Simulation summary

HSE06 run on TlUO3 in #221 finished: sizes of the largest moments within atomic spheres (U) = 0.91 μB
r2SCAN+rVV10 run on TlRuCl6 in C2/c finished: net moment = 0.0 μB/atom
r2SCAN+rVV10 run on Ba4SrLa3Te8 in R-3m finished: reflectance (450 nm) = 22 %, reflectance (550 nm) = 14 %, reflectance (633 nm) = 10 %, reflectance (650 nm) = 9 %
r2SCAN+rVV10 shifted to the HSE06 gap run on Pb2(C2O4)Br2 in #12 finished: refractive index at long wavelengths = 2.14, electronic permittivity = 4.60, refractive index at 589 nm = 2.22, birefringence at long wavelengths = 0.112, birefringence at 589 nm = 0.110, Abbe number = 20